First-principles data

1. C2H4 adsorbed on Si-terminated MnP-type RhSi(011) (axes b < a < c): detailed balance with unit sticking on optB88-vdW//rev-vdW-DF2 (remark: the same calculation in rev-vdW-DF2 missed its lab check on binding energies) log₁₀ of the desorption rate coefficient in s⁻¹ at 200 °C 6.2, log₁₀ of the desorption rate coefficient in s⁻¹ at 300 °C 8.1, log₁₀ of the desorption rate coefficient in s⁻¹ at 400 °C 9.3
2. CuAl2 (copper dialuminide) (I4/mcm), unsupported (110) film with a thickness of 1.13 nm, made, 11 atomic layers thick, Al surface and Cu subsurface layers on each side, 0.77 Å apart before relaxation: RPBE on rescaled r2SCAN geometries (remark: this method missed its lab check on elements' work functions) WF 4.14 eV
3. Y substituted at the Ta position in non-crystalline TaN, site-averaged: RPBE on r2SCAN geometries (remark: not checked against measurements; a learned potential made the glass; other atoms move most in some hops; some hops don't start from their lowest state; sites were chosen for an easy hop of the host's atom) energy barrier for hopping into an adjacent Ta vacancy 0.25 eV, activation energy offset from tantalum self-diffusion by vacancy hopping (migration energy difference minus vacancy binding energy) -2.22 eV
4. clean monoclinic HfO2(-111), ordered monolayer of the carboxylic acid C13H10O2 (R-COOH → RCOO* + H*, R = biphenyl-4-yl, H* on a surface anion), Γ = 4.58 molecules nm⁻², 2/cell: rev-vdW-DF2 (remark: this kind of calculation missed its lab check; such tilts were far too large) avg. tail tilt vs. surface normal 18.5 degrees
5. amorphous indium gallium zinc oxide with an atomic ratio of In:Ga:Zn = 1:2:1, Zn atom (neighbours O at 1.92, 1.94, 2.05 and 2.23 Å; nearest metal Zn at 2.90 Å; 2.14 Å from the defect) at an O vacancy (charge +1; the missing O was bonded to 1 In, 1 Ga and 1 Zn; nearest metals Ga at 1.9 Å, In at 2.1 Å, Zn at 2.1 Å, Zn at 3.4 Å and Ga at 3.5 Å): HSE06 on r2SCAN geometries (remark: not checked against measurements; a learned potential made the glass; the isotropic part lacks core polarization; this form is never the stable one in HSE06) isotropic value of the ⁶⁷Zn hyperfine A tensor 27.0 MHz, ⁶⁷Zn hyperfine tensor eigenvalue closest to zero 24.9 MHz, intermediate-magnitude ⁶⁷Zn A-tensor principal component 25.6 MHz, ⁶⁷Zn hyperfine principal value (largest in magnitude) 30.6 MHz
6. amorphous HfO2 and amorphous SiO2 between TiN(001) electrodes with 1.7 more O per nm², O vacancy (2.1 Å into the amorphous HfO2 from the electrode's outer plane; nearest its centre are N at 0.1 Å, Hf at 1.9 Å and Ti at 2.0 Å) in a stack: PBEsol on r2SCAN geometries (remark: atoms' shifts narrowly missed their lab check; one small model of the interface; includes a wider rearrangement of the stack; atoms move off their sites) change in O 1s binding energy on introducing the defect (initial-state model, 2-atom average at 2.9 Å from the defect centre) -0.01 eV, defect-induced N 1s BE shift without final-state effects (one atom 3.1 Å from the defect center, lower signed value of the 2 site types there) -0.08 eV, defect-induced ΔEB(N 1s) (initial state, one atom 3.1 Å from the defect center, higher of 2 distinct values there) 0.07 eV, initial-state O 1s binding energy shift due to the defect, for a single atom 3.1 Å from the defect centre -0.03 eV, initial-state O 1s binding energy shift due to the defect, for a single atom 3.2 Å from the defect centre -0.04 eV, initial-state O 1s binding energy shift due to the defect, for a single atom 3.3 Å from the defect centre 0.02 eV
7. amorphous indium gallium zinc oxide with an atomic ratio of In:Ga:Zn = 1:3:6, Zn atom (neighbours O at 1.90, 1.92, 1.99 and 2.08 Å; nearest metal Ga at 2.72 Å; 4.28 Å from the defect) at an O vacancy (charge +1; the missing O was bonded to 2 Ga and 2 Zn; nearest metals Ga at 1.8 Å, Zn at 1.9 Å, Ga at 2.4 Å, Zn at 2.4 Å and Ga at 3.5 Å): HSE06 on r2SCAN geometries (remark: a learned potential made the glass; this form is never the stable one in HSE06) Ns↑ − Ns↓ in the atom's PAW sphere 0.001 electrons, p component of the local spin magnetization in the PAW sphere 0.002 electrons, d-orbital spin population in the atom's PAW sphere 0.001 electrons
8. polar orthorhombic (Pca21) Hf0.5Zr0.5O2 with Se on 3.12% of the anion sites, fully relaxed, one Hf16Zr16O62Se2 special quasirandom structure (SQS), single-domain, x_1 along the long axis and x_3 along P, with P referenced to fluorite: HSE06 hybrid DFT (remark: not checked against measurements) piezoelectric modulus e33 -1.48 C m⁻², piezoelectric modulus e31 -1.68 C m⁻², piezoelectric modulus e32 -1.98 C m⁻², piezoelectric modulus e15 -0.33 C m⁻², piezoelectric modulus e24 0.52 C m⁻²